{"compound": "the reaction Ir(MeCp)(cod)* → Ir(MeCp)* + cod* on Ir(211) precovered with 1.1 (MeCp) per nm²", "system": "1.82 nm² cell, cod: 1,5-cyclooctadiene", "method": "r²SCAN+rVV10//rev-vdW-DF2", "remark": "the same calculation in rev-vdW-DF2 missed its lab check on clean surfaces' barriers; an adsorbate's ring lies on the surface, and has nearly left its metal; DFT didn't follow the whole path", "activation barrier relative to the adsorbed reactant [eV]": 0.75}
{"compound": "rock-salt MgO", "system": "B–Al complex (B_Mg–Al_Mg), charge +1, spin 1/2, about Cs symmetry, nucleus: B with 3 O at 1.53 Å and 3 Mg at 2.53 Å, part of the defect and with the most spin", "method": "hybrid DFT (HSE06)", "¹¹B nuclear quadrupole coupling eQV_zz/h [MHz]": -1.49, "η_EFG": 0.03, "∫(ρ↑ − ρ↓) dV over the atom's Voronoi cell [electrons]": 0.660, "integrated s spin density inside the atomic PAW sphere [electrons]": 0.129, "l = 1 component of the spin population in the atom's PAW sphere [electrons]": 0.278}
{"compound": "a-HfO2 (6.7 OH/nm²)", "system": "surface Hf atom (bonded to 6 O, and to F of the adsorbate; 1.8 Å below the adsorbate-free surface's top heavy atom) beside intact adsorbed TiF4, at a coverage of 0.84/nm²", "method": "PBEsol ΔSCF on r²SCAN+rVV10 geometries", "remark": "its lab check passed, but had no case like this; one small patch, and a learned potential made the glass; partly dissociated, with a bond stretched by over 18%; a bond of the surface opens; less sure for a transition metal in a compound", "ΔBE(Hf 4f7/2) vs. the substrate peak [eV]": 0.63}
{"compound": "ordered Hf0.5Zr0.5O2", "space_group": "No. 7", "system": "Mn substitutional on Hf, polar orthorhombic phase, Hf and Zr in alternate (001) planes, charge 0, spin 3/2, about C1 symmetry, nucleus: Mn with 6 O at 1.85 to 2.06 Å, part of the defect and with the most spin", "method": "r²SCAN on HSE06 geometries", "∫(ρ↑ − ρ↓) dV over the atom's Voronoi cell [electrons]": 2.923}
{"compound": "MoO2(acac)2 adsorbed on Mo(110) precovered with 5.7 CH3 per nm²", "system": "1.75 nm² cell, acac: acetylacetonate", "method": "optB88-vdW//rev-vdW-DF2", "remark": "the same calculation in rev-vdW-DF2 missed its lab check on clean surfaces", "adsorption energy, with more negative values meaning stronger binding [eV]": -4.15}
{"compound": "tetragonal (P42/nmc) HfO2 with La on 6.25% of the cation sites and compensating vacancies on 1.56% of the O sites", "system": "clamped to the polar phase's (001) plane at 0% biaxial strain, in its own lowest orientation, one quasi-random Hf30La2O63 cell", "method": "r²SCAN+rVV10", "remark": "not checked against measurements; the tetragonal cell is distorted, and is tetragonal only on average", "pseudocubic lattice parameter, shortest axis [Å]": 5.043, "pseudocubic lattice parameter bpc, with apc ≤ bpc ≤ cpc [Å]": 5.132, "long-axis lattice parameter of the pseudocubic cell [Å]": 5.263}
{"compound": "a 2-atom Sb cluster on α-cristobalite SiO2(101) with 2.4 OSiMe3 and 2.4 OH per nm²", "system": "lowest form found, unreacted with the surface", "method": "DFT-PBEsol", "remark": "the same calculation in r2SCAN+rVV10 missed its lab check; an atom lies within the surface; may include a change of the surface itself; includes the cost of raising sunken adatoms to the surface", "average adatom–adatom binding energy per atom of the cluster, isolated-adatom reference (positive = attractive) [eV]": 1.77, "detachment energy of one atom to an isolated adatom [eV]": 3.54}
{"compound": "Si2N2O", "space_group": "Cmc21", "system": "C on N's site, net spin 1 μB at charge 0 and 0 μB at charge -1", "method": "hybrid DFT (HSE06)", "remark": "such values missed their lab check", "E_rel (q = 0, from the q = -1 geometry) [eV]": 0.96, "Huang–Rhys factor in charge state 0, starting from the geometry of charge state -1": 13, "accepting-mode phonon energy ħΩ for charge state 0, along the 0/-1 configuration coordinate [meV]": 64, "E_rel (q = -1, from the q = 0 geometry) [eV]": 0.98, "Huang–Rhys factor in charge state -1, starting from the geometry of charge state 0": 13, "accepting-mode phonon energy ħΩ for charge state -1, along the 0/-1 configuration coordinate [meV]": 67}
{"compound": "orthorhombic Rh1 Si1", "space_group": "No. 62", "system": "interstitial Br, minimum-energy configuration, Br uptake from Br2 gas", "method": "RPBE on rescaled r²SCAN geometries", "remark": "not checked against measurements; the lowest interstitial has a host atom off its site, which may take a high barrier to reach; the small cell strains the interstitial, raising its energy", "solution energy E_sol excluding zero-point energy [eV]": 5.74, "energy of dissolution (r2SCAN ZPVE included) [eV]": 5.76}
{"compound": "anosovite-type Ta3N5", "system": "interstitial Pt", "method": "hybrid DFT (HSE06)", "remark": "a lower state may be missing; a further charge may be stable; this method missed its lab check", "lowest stable charge state [e]": 0.00}
{"compound": "amorphous In-Ga-Zn oxide (In:Ga:Zn = 10:1:1)", "system": "In atom (bonded to 5 O; 3.18 Å from the defect) at interstitial H (charge -1; as a hydroxyl; nearest metals In at 2.5 Å, In at 2.7 Å, In at 2.8 Å, Ga at 2.8 Å and Ga at 2.9 Å)", "method": "LAK on r²SCAN geometries", "remark": "such values missed their lab check, which had only other elements; a learned potential made the glass; it may ionize in a larger cell; metals trap two of the electrons, and in HSE06 such forms are almost never as stable as charge +1", "¹¹⁵In NMR quadrupolar coupling parameter C_Q [MHz]": -216}
{"compound": "an O vacancy near the interface of amorphous HfO2 on monolayer WSe2", "system": "5.2 Å into the amorphous HfO2 from interface 1, at a site bonded to 4 Hf", "method": "TASK", "remark": "one site in one model; a nearby site is lower; a lower state of another sort isn't counted; a lower structure may be missing; the same calculation in HSE06 missed its lab check", "spacing of the (q/q−1) and (q+1/q) charge transition levels, U_eff = ε(q/q−1) − ε(q+1/q), at q = +1 [eV]": 0.07}